Compound  Case  Functional  Remark  Result
gas-phase reaction Sn(nPr)Cl3 → SnCl3 + nPr  -  a collision-limit estimate on PBE0-D3(BJ)  not checked against measurements  log10(k∞,max/s⁻¹) at 200 °C -9.5; log10(k∞,max/s⁻¹) at 300 °C -4.4; log10(k∞,max/s⁻¹) at 400 °C -0.8
low-density non-crystalline InGaZnO4 (mass density 5.24 g/cm³)  O atom (bonded to 2 In and 1 Ga at 1.81 to 2.18 Å), defect-free, quenched sample 4  LAK on r2SCAN geometries  such values missed their lab check; a learned potential made the glass  ¹⁷O QCC (C_Q) 3.48 MHz